{"formula": "Bi2Sn2O5", "sg": "P21", "xc": "r²SCAN+rVV10", "average volume per atom [Å³ per atom]": 16}
{"formula": "hexagonal MoN2Zn", "sg": "P63/mmc, No. 194", "xc": "r²SCAN", "crystallographic density Dx [g/cm³]": 7.96, "energy of cohesion [eV/atom]": 4.58}
{"formula": "orthorhombic Mn2Si3Zn", "sg": "Amm2, No. 38", "xc": "r²SCAN", "crystallographic density Dx [g/cm³]": 6.26, "ΔE vs. competing phases [meV atom⁻¹]": 120, "energy of cohesion [eV/atom]": 3.76}
{"formula": "monoclinic GeIr2O5", "sg": "Pm, No. 6", "xc": "r²SCAN", "ΔHf [eV/atom]": -1.1}
{"formula": "NbWCo", "sg": "Imma", "xc": "r²SCAN", "max. atomic moment [μB]": 1.46, "magnetization [T]": 0.00, "Fermi-level spin polarization magnitude [%]": 0.00, "ferromagnetic stabilization energy relative to the lowest competing magnetic order [meV per magnetic atom]": -28}
{"formula": "tetragonal iron(II) oxide", "sg": "I-4m2, No. 119", "xc": "r²SCAN", "ΔHf [eV/atom]": -1.2, "experiment": "FeO (Fm-3m): formation enthalpy = -263.68 kJ/mol (298 K)"}
{"formula": "monoclinic Ge2MoO7", "sg": "C2, No. 5", "xc": "r²SCAN", "theoretical band gap Eg [eV]": 2.7}
{"formula": "CsRb2TlAt4", "sg": "Pmm2", "xc": "r²SCAN+rVV10", "crystallographic density Dx [g/cm³]": 5.89, "ΔE vs. competing phases [meV atom⁻¹]": 35}